Calculated properties

a-Ga-Zn-O (cation ratio Ga:Zn = 1:1), Ga atom (bonded to 4 O; 3.84 Å from the defect) at interstitial H (charge +1; as a hydroxyl; nearest metals Ga at 2.3 Å, Ga at 2.3 Å, Zn at 2.4 Å, Ga at 2.7 Å and Zn at 3.0 Å) by HSE06 on r2SCAN geometries (remark: such values missed their lab check; a learned potential made the glass; includes a lasting rearrangement of the glass) => quadrupole coupling C_Q of ⁷¹Ga 12.5 MHz
a-In-Ga-O (cation ratio In:Ga = 1:5), Ga atom (bonded to 4 O at 1.83 to 1.89 Å), defect-free, quenched sample 5 by HSE06 on r2SCAN geometries (remark: such values missed their lab check; a learned potential made the glass; the sign means little, as η is near 1) => quadrupole coupling C_Q of ⁷¹Ga 9.6 MHz
a-Ga-Zn-O (cation ratio Ga:Zn = 5:1), Ga atom (bonded to 5 O; to 4 O without the defect; 2.29 Å from the defect) (the lower in coupling of 2 such) at interstitial H (charge -1; as a hydroxyl; nearest metals Ga at 2.3 Å, Ga at 2.3 Å, Zn at 3.0 Å, Ga at 3.0 Å and Ga at 3.1 Å) by HSE06 on r2SCAN geometries (remark: such values missed their lab check; a learned potential made the glass; the structure isn't a minimum in HSE06; metals trap two of the electrons) => quadrupole coupling C_Q of ⁷¹Ga -26.6 MHz
amorphous In-Ga oxide (In:Ga = 1:2), Ga atom (neighbours O at 1.81, 1.86 and 1.93 Å; H at 1.58 Å; nearest metal Ga at 3.18 Å; 1.58 Å from the defect) at an O vacancy holding one H (charge -1; as H on metal; the missing O was bonded to 2 In and 1 Ga; nearest metals Ga at 1.6 Å, In at 2.4 Å, In at 2.5 Å, Ga at 3.2 Å and Ga at 3.4 Å) by HSE06 on r2SCAN geometries (remark: such values missed their lab check; a learned potential made the glass; metals trap two of the electrons, and in HSE06 such forms are almost never as stable as charge +1; includes a lasting rearrangement of the glass; the sign means little, as η is near 1) => quadrupole coupling C_Q of ⁷¹Ga -22.8 MHz, field-gradient asymmetry η 0.94